compound  space group  system  theory  remark  result
NdTe3  #63  -  HSE06+D3(BJ)  -  magnetic moment 0.8 μB/atom
SnZn7S7Se  P3m1  -  DFT-r2SCAN  -  density 4.331 g/cm³; mean distance to the nearest neighbour 2.368 Å; lattice constant a 3.831 Å; lattice constant c 26.53 Å; mean distance from the Sn site to its 4 nearest neighbours 2.842 Å
W2AlInS8  #8  -  DFT-HSE06  -  volume 20 Å³/atom
Hf2Zr2Se7Te  Pm  -  B3PW91  -  computed band gap 0.8 eV
CrAg3  #139  -  DFT-PBEsol  -  formation energy 0.3 eV/atom
Sb2STe2  #10  uniaxial [010] strain of -2%  r2SCAN+rVV10  -  onset of strong absorption (10 per μm) 0.933 eV; reflectance at 589 nm 61.57 %; refractive index at 589 nm 5.077; extinction coefficient at 589 nm 3.989; refractive index at 193 nm 1.048; extinction coefficient at 193 nm 1.631
HfZrTi2Se2Te6  Pm  -  PBEsol+DMFT  -  largest lasting moment of a d shell in the paramagnet 0.130 μB; largest instantaneous moment of a d shell 1.515 μB; mass enhancement of the quasiparticles 1.106
TiCo4Al3  #139  -  PBEsol+DMFT  -  largest lasting moment of a d shell in the paramagnet 0.246 μB; largest instantaneous moment of a d shell 1.581 μB; mass enhancement of the quasiparticles 1.492
Cu2MnSiS3Se  Cm  -  PET-OMat-S (machine-learned potential)  -  volume 19 Å³/atom
Na4UO5  I4/m  +2.25% uniaxial strain along [001], other dimensions held  PET-OMat-S (machine-learned potential)  -  energy relative to the unstrained cell 3.227 meV/atom; uniaxial stress, positive in tension 3.185 GPa
In2STe2  #44  -  PET-OMAD-S (machine-learned potential)  -  volume 32 Å³/atom
La8Sb2Te4SeS  #12  -  BEEF-vdW  -  density of states within about 0.4 eV of the Fermi level 0.713 states/eV per atom
CaY3In8  R3m  -  PET-OMAD-S (machine-learned potential)  -  formation energy -0.4 eV/atom
TaAg2  #181  -  DFT-r2SCAN  -  density 12.59 g/cm³; mean distance to the nearest neighbour 2.800 Å; lattice constant a 4.934 Å; lattice constant c 7.444 Å; mean distance from the Ag site to its 10 nearest neighbours 2.852 Å
AlGa4NP4  #160  -3% (0001) biaxial strain  DFT-HSE06  -  computed smallest direct gap 0.741 eV; energy relative to the unstrained cell 23.69 meV/atom; mean in-plane stress, positive in tension -7.213 GPa
Ag8Cu  #12  -  PET-OMat-S (machine-learned potential)  -  volume 17 Å³/atom
KFeAlH6  #149  -  MS2  -  computed band gap 2.2 eV
Ca4Au3Sb  #139  -  PET-MAD-S 1.6 (machine-learned potential)  -  elastic constant C44 26.54 GPa; Poisson's ratio (Hill average) 0.268; longitudinal speed of sound in a polycrystal 3.362 km/s; transverse speed of sound in a polycrystal 1.892 km/s; elastic Debye temperature 214.7 K
Pb3CdSeTe3  #8  +1% (001) biaxial strain  DFT-PBEsol  -  volume 31 Å³/atom
Ta3Mo5  #44  -  EAM (force field)  -  volume 16 Å³/atom
CrCo2  #8  -  DFT-r2SCAN  doubtful  density of states within about 0.2 eV of the Fermi level 1.019 states/eV per atom; spin polarisation near the Fermi level -15.34 %; largest spin moment on one atom 1.393 μB
Hf4CO  #109  -  MS0  -  volume 15 Å³/atom
InAl4As4Sb  #160  -0.5% (0001) biaxial strain  SCAN  -  electron effective mass 0.10 m_e
YCu4Al2  #139  -  DFT-HSE06  doubtful: it includes the strain energy of another functional's geometry  formation energy -0.4 eV/atom